Simulation summary

[r²SCANh, of the electrons alone, at long wavelengths] Nb7Ti4Zr7TlCs4O42 (space group No. 1): refractive index = 1.871, birefringence = 0.242
[r2SCAN] InSc3O6 (space group No. 54), (011) face: surface energy = 1.37 J/m2
[r2SCAN] PaB12 (space group No. 194), (10-13) face: surface energy = 2.38 J/m2
[linear response in r²SCAN] Sc4CON2 (space group No. 123), spin-orbit: if heavy: electron-phonon coupling λ = 0.25
[r2SCAN] ThSiC2 (space group No. 122): shear modulus = 81 GPa, Young's modulus = 209 GPa
[r²SCAN's bands fitted to HSE06's (with spin-orbit coupling)] BaSrHgSn (space group P4/nmm), temperature: 300, bands: hse06, carriers: holes, doping: 19: band gap of the bands used, in HSE06 with spin-orbit coupling = 0.19 eV
[r2SCAN] ErGa6 (space group P4/nbm), (100) surface: work function = 4.12 eV
[HSE06] Fe3Ga2Si3 (space group P-1): calculated least direct gap = 0.52 eV
[r2SCAN] MgLiNa2B6C6 (space group No. 149): bulk modulus = 141 GPa
[r2SCAN] ordered Zr0.25Ti0.75 (space group No. 191), (10-11) face: surface energy = 1.96 J/m2
[PBEsol, with HSE06's band energies] ZnSrOTe (space group No. 160), carriers: holes: acoustic phonons' share of the holes' resistance, to the nearest 5% = 0.00 %, holes' density-of-states mass on HSE06's bands = 0.60 mₑ
[strained cells' levels (r²SCAN, without spin-orbit coupling)] ordered InAs0.25P0.75 (space group No. 215): holes' deformation potential = 1.9 eV
[HSE06 with spin-orbit coupling] PbLiAt3 (space group No. 156): share of the conduction edge's spins on one axis in HSE06 = 50 %, spin splitting at the conduction edge in HSE06 = 0.000 meV, band gap with spin-orbit coupling in HSE06 = 0.69 eV, share of the valence edge's spins on one axis in HSE06 = 50 %, spin splitting at the valence edge in HSE06 = 3 meV, linear coefficient of the valence edge's spin splitting in HSE06 = 0.24 eV Å
[HSE06+D3] GeSe2 (space group C2/c): calculated least direct gap = 2.10 eV, density = 4.66 g/cm³; vs experimental value: GeSe2 (P21/c): band gap 2.5 eV (crystalline); GeSe2 (amorphous): density 4.22 g/cm³
[r2SCAN] Sr2NaC6S2 (space group No. 160): density = 3.04 g/cm³, energy above competing phases = 23 meV/atom, cohesive energy = 5.99 eV/atom, states at Fermi level = 0.15 per eV per atom
[r²SCAN+rVV10] La4BiSe3 (space group Pm-3m): formation energy = -1.98 eV/atom
[r²SCAN+U] Mo2O11P2 (space group No. 7), temperature: 300: lattice thermal conductivity along c at 300 K by the Boltzmann equation in r2SCAN+U = 1.56 W/(m K)
[strained cells' stresses (r²SCAN)] Y2Bi4O8Te (space group P4/mmm), temperature: 900, bands: hse06, carriers: electrons, doping: 19: longitudinal modulus, as AMSET was given it = 102 GPa
[r²SCAN+rVV10] In3ZnAsSe4 (space group No. 1): net magnetic moment = 0.00 μB/atom
[r²SCAN+U] Co3CuAg2O6 (space group No. 164): formation energy = -0.98 eV/atom
[evGW0 from r²SCAN] ordered CaSn0.5Ge0.5Te2 (space group No. 8): least direct gap by evGW0 = 1.00 eV
[r²SCAN+rVV10] InNaCs2Sb2 (space group No. 72): volume = 38.6 Å³/atom
[Boltzmann equation in PET-OMat, on a structure that the potential relaxed and DFT didn't] Ac2Cu2O5 (space group No. 55), temperature: 300: share of the lattice thermal conductivity that is tunnelling between modes at 300 K by the Boltzmann equation in a learned potential = 21.01 %, share of the heat-carrying phonons' scattering that is by four-phonon collisions at 300 K by the Boltzmann equation in a learned potential = 10.2 %, free path beyond which half of the heat is carried at 300 K by the Boltzmann equation in a learned potential = 5.5 nm, lattice thermal conductivity along a at 300 K by the Boltzmann equation in a learned potential = 1.81 W/(m K), lattice thermal conductivity along b at 300 K by the Boltzmann equation in a learned potential = 1.48 W/(m K), lattice thermal conductivity along c at 300 K by the Boltzmann equation in a learned potential = 3.00 W/(m K)
[HSE06] BaWO3F2 (space group Pmmn): calculated least direct gap = 5.06 eV, calculated band gap with spin-orbit coupling = 5.03 eV, density = 6.55 g/cm³, energy above competing phases = 108 meV/atom